r²SCAN+rVV10//rev-vdW-DF2 predicts that the reaction Ni(tmeda)Cl* + AlH3Cl* → NiH(tmeda)Cl* + AlH2Cl* on Al-terminated Ni2Al3(10-11) (tmeda: tetramethylethylenediamine) (remark: the same calculation in rev-vdW-DF2 missed its lab check; the barrier may be far too high, as the path may not begin at the reactant's lowest pose; only an estimate, as no saddle converged) has an activation barrier from the separately adsorbed reactants of 0.68 eV.
r²SCAN+rVV10//rev-vdW-DF2 predicts that the conversion of surface-bound Al(CH$_{3}$)$_{3}$Cl and WO$_{2}$Cl into surface-bound Al(CH$_{3}$)$_{2}$Cl and WO$_{2}$(CH$_{3}$)Cl on W(110) (remark: the same calculation in rev-vdW-DF2 missed its lab check; a bond is so stretched that an adsorbate may be little more than its pieces; only an estimate, as no saddle converged) has an activation barrier from the separately adsorbed reactants of 0.96 eV.
rev-vdW-DF2 predicts that the O*-driven removal of the hfac ligand from Ru(hfac)* as adsorbed CF$_{3}$C(O)$_{2}$CHC(CF$_{3}$)O on ruthenium(0001), leaving Ru* (hfac: hexafluoroacetylacetonate) (remark: this method missed its lab check; the saddle is only one stage's, and another may be higher; the barrier may be far too high, as the path may not begin at the reactant's lowest pose; DFT didn't follow the whole path) has an activation barrier from the separately adsorbed reactants of 1.65 eV.
RPBE//rev-vdW-DF2 predicts that the reaction MoCp2Cl2* + Al* → MoCp2Cl* + AlCl* on Mo(110) precovered with 14.3 Al per nm² (1.75 nm² cell) (remark: the barrier may be too high, as the path starts above the reactants' lowest state; a lower path, on which other bonds change too, may exist) has an activation barrier from the separately adsorbed reactants of 1.10 eV.
rev-vdW-DF2 gives the reaction Al(C2H5)3* + ZrCl4* → Al(C2H5)3Cl* + ZrCl3* on Al-terminated D023-ZrAl3(110) (remark: this method missed its lab check; further bonds break past the saddle) an activation barrier from the separately adsorbed reactants of 1.46 eV.
RPBE//rev-vdW-DF2 predicts that the reaction Rh(CH2CHCH2)(CO)2* + O* → Rh(CH2CHCH2)(CO)* + CO2* on Rh(111) precovered with 7.9 O per nm² (1.01 nm² cell) (remark: the layer rearranges into a higher form than its reference, and a lower one may exist; the search may have missed a lower arrangement of the layer) has an activation barrier from the separately adsorbed reactants of 1.38 eV.
rev-vdW-DF2 predicts that the conversion of adsorbed Al(C2H5)3 and adsorbed RuCl4 into adsorbed Al(C2H5)3Cl and adsorbed RuCl3 on Al/Ru-terminated RuAl(110) (remark: this method missed its lab check; close to its periodic image, so may depend on the cell's size; the path's real top is probably higher; only an estimate, as no saddle converged; further bonds break past the saddle) has an activation barrier from the separately adsorbed reactants of 1.79 eV.
rev-vdW-DF2 gives the reaction Ti(N(CH3)2)4* + H* → Ti(N(CH3)2)3* + HN(CH3)2* on Si-terminated C54-TiSi2(111) precovered with 13.2 H per nm² (1.82 nm² cell) (remark: this method missed its lab check on clean surfaces' barriers; the surface itself rearranges; the layer rearranges into a lower form than its reference; the layer has a lower arrangement that the search missed; the search may have missed a lower arrangement of the layer; may include a further rebuilding of the surface) an activation barrier from the separately adsorbed reactants of 1.92 eV.